Calculated properties

Calculations on Ta2Mn3Ge [P63/mmc] with HSE12s yield an average DOS within approximately ±0.4 eV of the Fermi level of 0.681 states/eV per atom, a near-EF spin polarization of 24.22 % and a maximum spin magnetic moment on a single atom of 3.837 μB. With r2SCAN meta-GGA, we obtain for NbW3Se7Te [P3m1] an average DOS within approximately ±0.4 eV of the Fermi level of 0.269 states/eV per atom.